{"formula": "one zirconium atom incorporated on the niobium sublattice of NbSi2 at 1.2 Å below the silicon-terminated (10-12) face", "xc": "BEEF-vdW on rescaled rev-vdW-DF2 geometries", "remark": "the same calculation in rev-vdW-DF2 missed its lab check on pure metals", "substitutional formation energy E_form (Zr supplied by solid zirconium, Nb removed to solid niobium) [eV]": -0.23, "segregation energy relative to the equivalent site 4.1 Å below the surface (negative if this site is favored) [eV]": -0.47}
{"formula": "S(ads) on the Si-terminated (011) face of PtSi", "case": "axes b < a < c, 1.3 S atoms/nm², most stable site", "xc": "BEEF-vdW on rescaled rev-vdW-DF2 geometries", "remark": "the same calculation in rev-vdW-DF2 missed its lab check on pure metals", "reaction energy for H2S(g) → S(ads) + H2(g) (negative if exothermic) [eV]": -0.92}
{"formula": "(-111)-oriented monoclinic HfO2 after surface hydroxylation (2.3 × 10¹⁴ terminal and 2.3 × 10¹⁴ bridging OH groups/cm²)", "case": "O atom (bonded to C, and to Hf of the surface) of intact adsorbed COS, coverage 0.76 per nm²", "xc": "r2SCAN ΔSCF on r2SCAN+rVV10 geometries", "remark": "not checked against measurements; at best metastable, as a reacted form is lower", "ΔBE(O 1s) vs. O bonded to C in COS(g) [eV]": -3.43, "ΔBE_initial(O 1s) vs. O bonded to C in COS(g) [eV]": -1.56, "final-state contribution to the O 1s core-level shift relative to O bonded to C in gas-phase COS [eV]": -1.87}
{"formula": "bare (110) surface of rutile GeO2", "case": "etch step PF3(g) → F (on 1 Ge) + PF2 (on 1 O) (PF3 breaking its P-F bond), 1.07 nm² cell", "xc": "r2SCAN+rVV10", "remark": "sensitive to the slab's thickness", "slab HOMO energy vs. vacuum before the reaction step [eV]": -8.28, "slab LUMO energy vs. vacuum before the reaction step [eV]": -6.02, "outward dipole moment of the cell at the TS relative to the unreacted surface [e Å]": 0.20}
{"formula": "HfZrO4", "sg": "Cmmm, #65", "case": "P-on-O substitution, on the 4g site with 1 Hf + 2 Zr neighbours at a mean 2.10 Å", "xc": "HSE06 hybrid DFT", "remark": "not checked against measurements", "highest stable charge q [e]": 7}
{"formula": "added hydrogen atom in amorphous W2C", "case": "mean over cells, most stable site half filled in equilibrium with ideal H2 gas", "xc": "PBEsol on rescaled r2SCAN geometries", "remark": "not checked against measurements; a learned potential made the glass", "gas pressure at 25 °C as log₁₀(p/bar)": -1.2, "gas pressure at 100 °C as log₁₀(p/bar)": 0.4, "gas pressure at 400 °C as log₁₀(p/bar)": 3.3}
{"formula": "Nb2O5 in the amorphous state", "case": "reaction Nb-O + NH3 → Nb-NH2 + H-O of one molecule with one Nb-O bond, at one 2.05 Å bond picked as typical, with the attacked Nb bonded to 7 O, and the leaving O to 2 Nb at an angle of 110° to the bond", "xc": "r2SCAN+rVV10", "remark": "a learned potential made the glass; other bonds change too", "zero-point shift in the energy of the molecular precursor state at the bond (free gas and empty glass as reference) [eV]": 0.14}
{"formula": "tungsten (110) surface, bare before adsorption, with 3.5 × 10¹⁴ N atoms/cm² adsorbed", "case": "reaction NH3(g) → N(surface) + 3/2 H2(g), 0.85 nm² cell", "xc": "rev-vdW-DF2//r2SCAN+rVV10", "remark": "r2SCAN+rVV10 missed its lab check", "mean energy of reaction for building up this coverage from zero [eV]": -1.23}
{"formula": "dissociation of adsorbed AlBr2I into AlBrI* and Br* on Al-terminated ZrAl3(110) (D0₂₃ structure)", "xc": "r2SCAN+rVV10//rev-vdW-DF2", "remark": "this method puts whole depositions too far uphill", "reaction energy for separately adsorbed reactants and products [eV]": -0.11}
{"formula": "S substituting for Si at the (103)[010] symmetric tilt grain boundary in C11b WSi2", "case": "one solute atom per 1.00 nm²", "xc": "RPBE", "remark": "not checked against measurements", "energy change on moving the solute from a substitutional site in bulk WSi2 to the most stable segregation site [eV]": -0.85}
{"formula": "amorphous In-Ga-Zn-O (In:Ga:Zn = 1:1:2)", "case": "Ga atom (bonded to 4 O; 3.52 Å from the defect) at an O vacancy holding one H (charge +1; as H on metal; the missing O was bonded to 1 Ga and 2 Zn; nearest metals Ga at 1.9 Å, Zn at 1.9 Å, Zn at 2.5 Å, Ga at 3.3 Å and Zn at 3.4 Å)", "xc": "LAK on r2SCAN geometries", "remark": "such values missed their lab check; a learned potential made the glass", "NQCC C_Q for Ga-71 [MHz]": -20.7}
{"formula": "β-phase Si3N4(0001) with surface group densities of 6.0 nm⁻² (NH2) and 6.0 nm⁻² (NH)", "case": "reaction N-H* + Ni(acac)2 → N-Ni(acac)* + Hacac (first ligand exchange), 1.50 nm² cell", "xc": "r2SCAN+rVV10", "d(Ni-N) of the new bond, product [Å]": 1.85}
{"formula": "aqueous reaction H3PO4 + Al(OH)2(NHAlCl2(H2O))(H2O) → P(O)(OH)2(OAlCl2(H2O)) + Al(OH)2(NH2)(H2O)", "case": "undissociated molecules at 1 mol/L in pure water, no explicit solvent", "xc": "ωB97M-V/SMD//B3LYP-D4", "remark": "checked against only a few measurements", "ΔG of reaction (25 °C) [kJ mol⁻¹]": -57.4, "ΔrE (electronic) [kJ mol⁻¹]": -56.1}
{"formula": "tellurantimony (Sb2Te3)", "case": "Bi-on-Te substitution, on the 6c site with 3 Sb neighbours at a mean 3.00 Å", "xc": "DD-RSH-CAM", "shortest Bi–Sb bond length, q = -1 [Å]": 3.02, "off-center displacement of Bi (charge state -1) [Å]": 0.36}
{"formula": "Ga-Zn-O in the amorphous phase (Ga:Zn at. ratio 2:1)", "case": "O atom (neighbours Ga at 1.92 Å (which has 5 O), Ga at 1.94 Å (3 O), Zn at 2.02 Å (4 O), Zn at 2.05 Å (4 O); 2.94 Å from the defect) at an O vacancy holding one H (charge +1; as H on metal; the missing O was bonded to 2 Ga and 2 Zn; nearest metals Ga at 2.2 Å, Zn at 2.4 Å, Ga at 2.4 Å, Zn at 2.6 Å and Ga at 3.5 Å)", "xc": "LAK ΔSCF on r2SCAN geometries", "remark": "not checked against measurements; a learned potential made the glass; without the cell's charged background, about 0.2 eV higher per unit of positive charge", "core-electron binding energy shift ΔCEBE of O 1s from the O mean in the defect-free film [eV]": -0.02}
{"formula": "second intermediate in the aqueous cleavage of the Si-O bond of SiF3-OSn(OH)3 (a cluster model of a silicate of Sn) by water", "case": "3 further explicit waters, in pure water, associative path; at this point: adduct", "xc": "B3LYP-D4/C-PCM", "Si-O bond distance (bond to the leaving group) [Å]": 1.634}
{"formula": "diamond (C)", "case": "Al at a substitutional site complexed with Si at a substitutional site, charge +1, atom: C with 3 C at 1.52 to 1.54 Å and 1 Si at 1.79 Å, 1.8 Å from the defect", "xc": "HSE06 ΔSCF on r2SCAN geometries", "remark": "such values missed their lab check; one k-point can split like atoms by about 0.3 eV", "binding-energy shift of the C 1s photoemission peak from its position in the defect-free material [eV]": -0.68}
{"formula": "amorphous In-Ga-Zn oxide (In:Ga:Zn = 1:3:6)", "case": "Ga atom (bonded to 4 O; 3.25 Å from the defect) at an O vacancy holding one H (charge +1; as H on metal; the missing O was bonded to 1 Ga and 3 Zn; nearest metals Ga at 1.8 Å, Zn at 2.0 Å, Zn at 2.3 Å, Zn at 2.8 Å and Ga at 3.4 Å)", "xc": "r2SCAN meta-GGA", "remark": "not checked against measurements; a learned potential made the glass; without the cell's charged background, about 0.2 eV higher per unit of positive charge; with the core hole its sign may differ", "initial-state ΔBE(Ga 1s) vs. the Ga mean in the defect-free film [eV]": -0.09, "initial-state Ga 1s core-level binding energy shift relative to the same atom in the defect-free structure [eV]": -0.10}
{"formula": "the gas-phase oxidative addition Pt(CH3)2(cod) + PH3 → PtH(CH3)2(PH2)(cod)", "case": "cod: 1,5-cyclooctadiene", "xc": "ωB97X-D3(BJ)", "entropy of activation at 298 K and 1 bar (singlet pathway, from separated reactants) [J/(mol K)]": -167.4, "ZPE(TS) − ΣZPE(isolated reactants) for the singlet path [kJ mol⁻¹]": 7.8}
{"formula": "the reaction HI* → H* + I* on Si-terminated Mo5Si3(110)", "xc": "harmonic transition-state theory on r2SCAN+rVV10//rev-vdW-DF2", "remark": "the same calculation in rev-vdW-DF2 missed its lab check on barriers", "log10(kf/s⁻¹) at 200 °C": 12.1, "log10(kf/s⁻¹) at 300 °C": 12.2, "log10(kf/s⁻¹) at 400 °C": 12.3, "log10 kb (s⁻¹ per site, unit coverages) at 300 °C": -5.6, "log10 of the reactive sticking probability at 300 °C": 0.0}
{"formula": "splitting of surface-bound Si2Cl6 into surface-bound SiCl2SiCl3 and Cl on the Co/Si-terminated (100) face of CoSi already carrying 20.5 adsorbed cobalt atoms per square nanometer", "case": "1.17 nm² cell", "xc": "rev-vdW-DF2", "remark": "this method missed its lab check on clean surfaces' barriers; it binds differently on the clean surface; further bonds break past the saddle", "transition-state destabilisation relative to the clean surface, both energies referenced to the gas (positive = less stable) [eV]": 0.77}
{"formula": "TiSi", "sg": "Pnma, #62", "case": "Ge-on-Ti substitution, rich limits set by the pure elements or spontaneous vacancies, ignoring other compounds", "xc": "RPBE on r2SCAN geometries", "remark": "not checked against measurements", "solution energy of Ge under Ti-rich conditions, relative to bulk Ge [eV]": 3.95, "solution energy of Ge under Si-rich conditions, relative to bulk Ge [eV]": 2.47}
{"formula": "α-cristobalite SiO2(101) with 4.9 single silanols per nm²", "case": "band of the Ru-C stretch of CH bonded to two C and Ru (one mode per cell) at the reacting site before the step O-Ru(C5H5)* + H2O + H2O → O-Ru(OH)* + CpH + H2O (earlier: RuCp2 binds at O-H and loses Cp as CpH), 1.6 nm² cell", "xc": "DFT (PBEsol)", "remark": "not checked against measurements; less sure, as it couples to atoms that were held; rough, from few k-points", "integrated IR absorption intensity per cell, summed over both in-plane polarisations [km/mol]": 2.9}
{"formula": "(010) β-Ga2O3 hydroxylated to 5.8 bridging and 5.8 terminal OH/nm²", "case": "Zr atom (in C9H17N2Zr; bonded to 2 N and 5 C, and to 3 O of the surface) of the adsorbed product of the step O-H* + ZrCp(NMe2)3 → O-Zr(C5H5)(NMe2)2* + HNMe2, coverage 0.73 per nm²", "xc": "r2SCAN+rVV10", "remark": "the product may have lower forms", "height relative to the topmost heavy atom of the surface before adsorption [Å]": 0.6}